unsupported 5-cation-layer ZrO2 (101) slab cleaved from the monoclinic P21/c phase, unpassivated by r2SCAN+rVV10 (remark: not checked against measurements) → mean bond length in cation layer 1 (counted from the surface, mean of both faces) 2.038 Å, mean bond length in cation layer 2 (counted from the surface, mean of both faces) 2.117 Å, mean bond length in cation layer 3 (counted from the surface, mean of both faces) 2.147 Å
T-phase (P42/nmc) HfO2 (101) film with 6 layers of metal ions and vacuum on both sides, indices based on a 3.6 × 3.6 × 5.2 Å unit cell, bare surfaces by r2SCAN+rVV10 (remark: not checked against measurements) → mean bond length in cation layer 1 (counted from the surface, mean of both faces) 2.155 Å, mean bond length in cation layer 2 (counted from the surface, mean of both faces) 2.149 Å, mean bond length in cation layer 3 (counted from the surface, mean of both faces) 2.148 Å